1. hydroxylated m-ZrO₂(-111) at a bridging OH coverage of 4.5 nm⁻², N atom (bonded to N) of intact adsorbed N2O, surface coverage 0.75 nm⁻²: r2SCAN ΔSCF on r2SCAN+rVV10 geometries (remark: not checked against measurements) initial-state part of the N 1s shift (relative to N bonded to N in gaseous N2O) 0.49 eV